With PET-OMat-S (machine-learned potential), we obtain for Ga2AlInAs2P2 (Pm) an energy relative to the composition-weighted average of InGa3As2P2 and InAl3As2P2 in their Pmm2 forms of 0.055 meV atom⁻¹.